First-principles data

Task: estimate the PBEsol result for monolayer CuSbP2Se6 in the CuInP2S6 structure (relaxed from a polar start, dipole up) (remark: not checked against measurements; another form is lower than the polar one).
Answer: VBM relative to the vacuum level above -5.214 eV and conduction band minimum relative to the top vacuum level -4.156 eV